crystal & symmetry & system & method & result \\
\hline
stannite Cu$_{2}$GeTe$_{4}$Zn & - & +0.8% (001) biaxial strain & PBE+D3(BJ) & V/N 27.6 Å^3/atom \\
AsInPt$_{2}$ & No. 31 & - & PET-OMat-S (machine-learned potential) & formation energy per atom -0.39 eV atom⁻¹ \\
CdS$_{2}$Sn & No. 123 & +2% [100] uniaxial strain & r2SCAN meta-GGA & electronic density of states near the Fermi level (within about 0.2 eV) 0.157 states/eV per atom; mean magnitude of the group velocity on the Fermi surface 6.862 10⁵ m/s; elastic strain energy 1.611 meV/atom; longitudinal stress in uniaxial tension (+) or compression (−) 1.324 GPa \\
HfO$_{4}$Sn & No. 30 & fixed SnGeO$_{4}$ cell & HSE06@PBE & computed band gap 5.59 eV \\